compound & system & functional & remark & result \\
\hline
free-standing Hf$_{0.5}$Zr$_{0.5}$O$_{2}$ slab (parent phase: polar orthorhombic Pca21, orientation: (101), cation layers: 8) & polarization along c, alternating Hf and Zr planes, 3 O per 37 Å² cell on each surface replaced by 2 F each & r²SCAN+rVV10 & not checked against measurements & ⟨q$_{Bader}$⟩ of cations in cation layer 7 (numbered from the surface that P points to) 2.70 e; ⟨q$_{Bader}$⟩ of cations in cation layer 8 (numbered from the surface that P points to) 2.74 e \\
free-standing ZrO$_{2}$ slab (parent phase: polar orthorhombic Pca21, orientation: (101), cation layers: 8) & polar c axis, 37 Å² surface cell with 1 H$_{2}$O adsorbed per face and 1 H⁺ moved from the P+ face to the P− face & r²SCAN+rVV10 & not checked against measurements & ⟨q$_{Bader}$⟩ of cations in cation layer 7 (numbered from the surface that P points to) 2.69 e; ⟨q$_{Bader}$⟩ of cations in cation layer 8 (numbered from the surface that P points to) 2.65 e \\
slab model of the tetragonal HfO$_{2}$ (100) surface (P42/nmc, free-standing, 12 cation layers) & indices defined for lattice constants 3.6, 3.6, 5.2 Å, nothing adsorbed & r²SCAN+rVV10 & not checked against measurements; it may have no barrier to the lower form; only metastable & average cation Bader charge in cation layer 7 (counted from the surface with the higher vacuum level) 2.68 e; average cation Bader charge in cation layer 8 (counted from the surface with the higher vacuum level) 2.66 e; average cation Bader charge in cation layer 9 (counted from the surface with the higher vacuum level) 2.67 e; average cation Bader charge in cation layer 10 (counted from the surface with the higher vacuum level) 2.64 e; average cation Bader charge in cation layer 11 (counted from the surface with the higher vacuum level) 2.63 e; average cation Bader charge in cation layer 12 (counted from the surface with the higher vacuum level) 2.60 e \\